- the reaction MoCl4* → MoCl3* + Cl* on Si-terminated tetragonal MoSi2(112) precovered with 7.3 H per nm², 1.24 nm² cell: rev-vdW-DF2 (remark: the layer rearranges into a higher form than its reference, and a lower one may exist) Mo-Cl bond length in the transition state (breaking bond) 3.15 angstrom, magnitude of the imaginary vibrational wavenumber at the saddle point, slab kept rigid 54 cm-1, net Bader charge of the adsorbate at the transition state -0.96 e, ZPE correction to the forward barrier -0.01 eV